Simulation summary

formula; system; theory; cobalt-nitrogen distance in the activated complex (bond being broken) [Å]; abs(ν_imag) at the TS, rigid slab [cm-1]; net Bader charge of the adsorbate at the transition state [e]; zero-point energy correction to the forward activation energy [eV]
reaction Co(iPr-amd)* → Co* + iPr-amd* on Co/Si-terminated CoSi2(110); iPr-amd: N,N'-diisopropylacetamidinate; rev-vdW-DF2; 2.32; 25; -0.82; -0.04